{"formula": "In solute atom at the [001] symmetric tilt Σ5 (310) grain boundary in face-centred cubic Cu", "case": "one solute atom per 0.81 nm²", "xc": "RPBE", "remark": "the same calculation in r2SCAN missed its lab check", "segregation energy from a substitutional site in bulk Cu (negative if bound) (most stable site) [eV]": -0.89}